Simulation summary

orthorhombic SiCO₄ (space group Cmmm) (under 15 GPa) was studied in DFT (LDA) (remark: doubtful), where its c equals 2.460 Å, its avg. NN distance rNN equals 1.634 Å, its min. O–1NN distance equals 1.601 Å and its maximum first-shell bond length around oxygen equals 1.670 Å.